Simulation summary

1. ordered Hf0.5Zr0.5O2 [Pc], nearest-neighbor V(O)–La(Zr) pair, ferroelectric orthorhombic phase with alternating (001) planes of Hf and Zr, q = 0, S = 1/2, at the O site neighboring 1 Hf and 2 Zr at 2.11 Å on average, near-C1 symmetry: DD-PBE0 on HSE06 geometries integrated spin density summed over all Hf sites 0.27 electrons, integrated spin density summed over all La sites 0.20 electrons, integrated spin density summed over all O sites 0.32 electrons, integrated spin density summed over all Zr sites 0.20 electrons
2. monoclinic hafnium oxide [P21/c], nearest-neighbor Sc(Hf)–Mg(Hf) pair, q = 0, S = 1/2, approximately C1 symmetry: r²SCAN on HSE06 geometries integrated spin density summed over all Hf sites -0.01 electrons, integrated spin density summed over all Mg sites 0.00 electrons, integrated spin density summed over all O sites 1.02 electrons, integrated spin density summed over all Sc sites -0.01 electrons